r²SCAN gives CoPdAs (space group P-62m) a bulk modulus of 187 GPa.
r²SCAN predicts that Fe2Co4AlGe (space group R-3m) has a bulk modulus of 209 GPa.
r2SCAN+rVV10 predicts that SbICl2 (space group P-1) has a bulk modulus of 7 GPa.
r²SCAN predicts that FePd2Pt (space group P4/mmm) has a bulk modulus of 206 GPa.
r²SCAN gives La2Fe3Ga9 (space group Cmcm) a bulk modulus of 83 GPa.
r2SCAN+U gives Sr2CoGaO5 (space group P1) a bulk modulus of 120 GPa.
r²SCAN gives Ta7Ir6Cu (space group P4/mmm) a bulk modulus of 274 GPa.
r²SCAN predicts that Li2V3AlC28S8 (space group R-3) has a bulk modulus of 92 GPa.
r²SCAN gives Zr3O3N2 (space group Cmcm) a bulk modulus of 184 GPa.
r²SCAN predicts that Mn2ZnAl (space group Fm-3m) has a bulk modulus of 80 GPa.
r²SCAN predicts that Fe3Ni13 (space group P-6m2) has a bulk modulus of 211 GPa.
r²SCAN gives NiCu7 (space group Fm-3m) a bulk modulus of 172 GPa.
PBEsol gives Sr7Ni2Pd15 (space group P-3m1) a bulk modulus of 103 GPa.
r2SCAN+U gives W2O5 (tungsten pentoxide) (space group P2/m) a bulk modulus of 213 GPa.
r²SCAN predicts that KNiP2O7 (space group P2_1/c) has a bulk modulus of 64 GPa.
PBEsol predicts that Fe3AgAl2B3 (space group Cmcm) has a bulk modulus of 177 GPa.
r2SCAN+U predicts that Na3Ni2RuO6 (space group Fddd) has a bulk modulus of 126 GPa.
r2SCAN+D4 gives La2I3Br2 (space group P21/m) a bulk modulus of 22 GPa.
r2SCAN+rVV10 gives ScHg2Sn (space group I4/mmm) a bulk modulus of 75 GPa.
r²SCAN predicts that cryolite-type Na3CuF6 (space group P21/c) has a bulk modulus of 55 GPa.
r²SCAN predicts that Sc10Ti13N27 (space group C2/m) has a bulk modulus of 192 GPa.
r²SCAN gives Co2O(PO4) (space group C2/c) a bulk modulus of 160 GPa.
r²SCAN predicts that NaNbTe2 (space group R-3m) has a bulk modulus of 36 GPa.
r²SCAN predicts that TaV3Cr2B4 (space group I4/m) has a bulk modulus of 265 GPa.